Task: estimate the r²SCAN result for a •N≡Si2Al dangling bond with an added H, near the interface of Si3N4 on polar-face Al0.25Ga0.75N (1.1 Å into the a-Si3N4 layer from interface 1 with the (0001) metal face of Al0.25Ga0.75N) (remark: one site in one model; a lower structure may be missing; the defect moves or rebonds away from this site; not checked against measurements).
Answer: H passivation (binding) energy vs. interstitial H at 5.7 Å depth in amorphous Si3N4, E_C − E_F = 0 in Al0.25Ga0.75N, positive if bound -0.83 eV